{"compound": "third transition state in the aqueous cleavage of the Ti-N bond of Ti(OH)3-NH2 (a cluster model of the oxidised surface of a nitride of Ti) by H2O2 (keeping its O-O bond)", "system": "3 further explicit waters, etchant at 1 mol/L, a path on which the metal first binds the new group; at this point: H transfer", "method": "B3LYP-D4/C-PCM", "Ti–N_LG distance (LG: leaving group) [Å]": 2.242, "imaginary frequency (absolute value) [cm^-1]": 598}